NiTaTi$_2$ in P4/mmm, (110)-oriented surface, 6.3 Å film; SOGGA; density of states within about 0.2 eV of the Fermi level 1.246 states/eV per atom
ZnAgAu$_6$Ba$_2$ in C2/m, (010)-oriented surface, 13.8 Å film; PBEsol; density of states within about 0.2 eV of the Fermi level 0.332 states/eV per atom
AlCuNb in I4mm, (110)-oriented surface, 12.2 Å film; HSE06; density of states within about 0.2 eV of the Fermi level 0.356 states/eV per atom
AlAuNiZr in P$\bar{3}$m1, (10$\bar{1}$0)-oriented surface, 3.7 Å film; WC; density of states within about 0.2 eV of the Fermi level 0.813 states/eV per atom